Relaxed structures from a DFT study of the gas-phase oxidative addition RuH2(PF3)3 + Si2H6 → RuH2(SiH3)2(PF3)3

They can include metastable forms and fragments. Learned potentials proposed many of the starting structures.

A free molecule (9 F, 8 H, 3 P, 1 Ru and 2 Si atoms, singlet), relaxed in ωB97X-D3(BJ):
23
pbc="F F F"
Ru -0.032 0.131 0.017
F 1.609 0.343 -2.769
P 0.176 0.312 -2.176
F -0.392 1.581 -2.888
F -0.45 -0.761 -3.113
F -2.58 -1.639 1.08
P -2.132 -0.618 -0.008
F -3.32 0.386 0.134
F -2.645 -1.381 -1.265
F -0.235 -1.541 2.831
P 0.325 -0.251 2.165
F 1.795 -0.348 2.652
F -0.194 0.781 3.216
H 1.582 0.291 -0.018
H -0.77 1.612 0.234
Si 0.733 -2.157 -0.303
H -0.386 -3.139 -0.369
H 1.622 -2.625 0.796
H 1.507 -2.336 -1.563
Si 0.758 2.473 0.295
H -0.147 3.643 0.475
H 1.627 2.465 1.497
H 1.549 2.776 -0.921

A free molecule (9 F, 8 H, 3 P, 1 Ru and 2 Si atoms, singlet), relaxed in ωB97X-D3(BJ):
23
pbc="F F F"
Ru 0.031 0.163 0.072
F -2.478 1.663 1.557
P -2.067 0.369 0.791
F -2.63 -0.667 1.807
F -3.23 0.355 -0.244
F 1.032 0.068 3.18
P 0.787 -0.799 1.913
F -0.038 -1.938 2.582
F 2.16 -1.523 1.84
F 0.729 0.846 -3.017
P -0.334 1.078 -1.908
F -1.603 0.682 -2.719
F -0.475 2.622 -2.02
H 0.154 1.635 0.76
H 1.069 -0.798 -0.705
Si 2.204 1.258 -0.027
H 3.234 0.449 -0.729
H 2.142 2.556 -0.75
H 2.753 1.531 1.327
Si -0.72 -2.009 -0.781
H -0.588 -2.121 -2.258
H 0.025 -3.149 -0.182
H -2.157 -2.274 -0.488
